DFT results

cyclo[CH2CH2CH2CH2CH2CH2CH2CH](ads) on Cu(111) by rev-vdW-DF2 => d(C_ads–Cu_surf), shortest 2.08 Å, longest C-C bond length in the adsorbate 1.55 Å
the gas-phase dissociative electron attachment e⁻ + Ru(iPrCp)2 → Ru(iPrCp)⁻ + iPrCp by ωB97M-V//ωB97X-D3(BJ) (remark: not checked against measurements; a ground state's spin is unsure) => 0 K thermochemical limit for the reaction 5.57 eV
Si(100) 2×1 with both atoms of every dimer bearing one H, after 0.8 HCl per nm² have adsorbed, reaction HCl(g) → HCl(surface, split or whole), in-plane supercell area: 1.18 nm2 by rev-vdW-DF2//r2SCAN+rVV10 (remark: r2SCAN+rVV10 missed its lab check on metals; a rebuilt layer, which a real surface needn't reach) => integral reaction energy at this coverage, averaged from zero coverage -1.02 eV
amorphous oxide of In and Zn in the atomic ratio 5:1, O atom (neighbours In at 2.00 Å (which has 4 O), In at 2.03 Å (5 O), In at 2.19 Å (5 O); 3.04 Å from the defect) at an O vacancy (charge +2; the missing O was bonded to 1 In and 2 Zn; nearest metals In at 2.4 Å, Zn at 2.4 Å, Zn at 2.7 Å, In at 3.6 Å and In at 3.7 Å) by HSE06 ΔSCF on r2SCAN geometries (remark: not checked against measurements; a learned potential made the glass; without the cell's charged background, about 0.2 eV higher per unit of positive charge) => XPS chemical shift ΔE_b of the O 1s level relative to its mean in the defect-free film 0.63 eV
O-covered Mo(110) (0.50 ML, threefold sites, 2×1), intact adsorbed InMe3, adsorbed at an areal density of 0.89/nm² by r2SCAN on r2SCAN+rVV10 geometries (remark: at best metastable, as a reacted form is lower) => work function Φ of the adsorbate/substrate system 4.94 eV
ZrPtGa (space group P-62c), r2SCAN structure by LAK => Sharvin conductance per unit area through the (0001) plane 0.309 ×10¹⁵ S/m², Sharvin conductance per unit area through the (10-10) plane 0.117 ×10¹⁵ S/m², Sharvin conductance per unit area through the (11-20) plane 0.120 ×10¹⁵ S/m², Sharvin conductance per unit area through the (10-11) plane 0.215 ×10¹⁵ S/m²
fourth transition state in the aqueous cleavage of the Si-N bond of Si(NH2)(OH)2-NHSiH3 (a cluster model of silicon nitride) by F⁻, 3 further explicit waters, etchant at 1 mol/L, associative path; at this point: Si-N breaks by ωB97M-V/SMD//B3LYP-D4 => Si-N WBO (bond to leaving group) 0.22, IAO charge on the central Si atom 1.83 e, partial charge on the leaving nitrogen from intrinsic atomic orbital analysis -0.97 e
Si3N4 on the polar faces of Al0.25Ga0.75N, N atom (bonded to 1 Al at 1.89 Å and 3 Ga at 1.95 to 1.96 Å; 5.9 Å into the Al0.25Ga0.75N from the interface at the N face (000-1) of Al0.25Ga0.75N) in a stack by r2SCAN ΔSCF on HSE06 geometries (remark: atoms' shifts narrowly missed their lab check; one small model of the interface) => ΔBE(N 1s) vs. the Al0.25Ga0.75N interior mean -0.02 eV